Computed values

In3Pt2 in P-3m1, trigonal, substitutional silver on the platinum site (Ag_Pt), dopant: Ag, 8.33% by LDA → DOS within ~0.4 eV of E_F 0.279 states/eV per atom
Hg2STe in P-4m2, tetragonal by r²SCAN → a-axis lattice constant 4.437 Å, c-axis lattice parameter 6.236 Å
AlBIn2Sb4 in P1, triclinic by r²SCAN → a-axis lattice constant 4.319 Å, lattice parameter b 7.541 Å, c-axis lattice parameter 7.572 Å
beta-nickelous oxalate, neutral carbon monovacancy (V_C), calculated in a cell of 28 atoms by PBEsol+DMFT (remark: not the ground state) → largest long-lived d-shell local moment in the paramagnetic state 1.893 Bohr magnetons, instantaneous d-shell moment (maximum over sites) 1.923 Bohr magnetons
copper metagermanate, neutral germanium monovacancy (V_Ge) in a sheet, 30-atom host supercell, chemical potentials taken from the elemental phases by PBEsol (remark: not the ground state; doubtful) → ΔE_f 7.04 eV
BaCaPb in Pnma, orthorhombic, substitutional indium on the lead site (In_Pb), 1 in every 8 substituted by vdW-DF-cx (remark: doubtful) → total magnetization of the cell 0.214 Bohr magnetons, largest on-site spin moment 0.087 Bohr magnetons
Hf2NbVN4 in Cm, (010) surface, 6.2 Å film by r2SCAN+D3(BJ) → work function 3.46 eV
PdSi2Ti2 in P4/mbm, tetragonal, neutral silicon-on-titanium antisite (Si_Ti), 30-atom host supercell, chemical potentials taken from the elemental phases by OFR2 (remark: doubtful: it includes the strain energy of another functional's geometry) → ΔE_f 3.14 eV
Sc4Se5Te in C2, monoclinic by PBEsol (remark: doubtful) → average electron effective mass 1.15 m_e
CoPtNi2 in I4/mmm, (100) surface, 7.2 Å film by HSE06 → calculated band-gap energy 0.00 eV
NiPt2Ta(100) surface in Pmmn, orthorhombic, 11.0 Å thick by HSEsol+SOC → DOS within ~0.2 eV of E_F 0.311 states/eV per atom
As2PtRb2 in C2/c, monoclinic, neutral interstitial lithium (Li_i), 30-atom host supercell, chemical potentials taken from the elemental phases by LDA (remark: doubtful: it includes the strain energy of another functional's geometry) → ΔE_f -0.10 eV
AlB2-type VB2 in P6/mmm by TM → DOS within ~0.4 eV of E_F 0.389 states/eV per atom
Ge2I6Mg in C2/m, monoclinic by rVV10 → modulus of rigidity (Hill average) 9.58 GPa, isotropic Young's modulus in the Voigt–Reuss–Hill (VRH) scheme 24.66 GPa, ν_H 0.288
MoSiTi in P31m, trigonal by HSE12s → DOS within ~0.4 eV of E_F 0.585 states/eV per atom
INU in P4/nmm, tetragonal by HSE06+D3(BJ) (remark: doubtful) → calculated band-gap energy 1.09 eV
CTaTi in R3m, rhombohedral, substitutional zirconium on the tantalum site (Zr_Ta) (site 1 of 2), 1 in every 8 substituted by r²SCAN → DOS within ~0.4 eV of E_F 0.591 states/eV per atom
C6Ta2WZr3 in P1, triclinic, neutral zirconium monovacancy (V_Zr) (site 2 of 3), calculated in a cell of 36 atoms by PBEsol → DOS within ~0.4 eV of E_F 0.269 states/eV per atom
Hg2STe2Zn in P3m1, trigonal by Stillinger-Weber (force field) → bulk modulus B 51 GPa
tungsten digermanide(101) surface in I4/mmm, tetragonal, 9.2 Å thick by HSEsol → DOS within ~0.2 eV of E_F 0.307 states/eV per atom
AuCu14Zn in Amm2, orthorhombic, neutral copper monovacancy (V_Cu) (site 1 of 7), 48-atom host supercell, chemical potentials taken from the elemental phases by PET-OMAD-S (machine-learned potential) → ΔE_f 1.22 eV
SrCa2Au3 in P4/mmm by HISS → calculated band-gap energy 0.00 eV
Cl6K2Pu(110) surface in C2/m, monoclinic, 11.7 Å thick by LDA+U → magnetization M 0.44 μ_B/atom
Ga3Ge2RuSc3 in P31m, trigonal, substitutional tungsten on the scandium site (W_Sc), 1 in every 9 substituted by PBEsol → DOS within ~0.4 eV of E_F 0.364 states/eV per atom